TaVO5 (space group Pnma), Ru substituting for Ta, 1 in 4 / r2SCAN / energy of substitution: 7.91 eV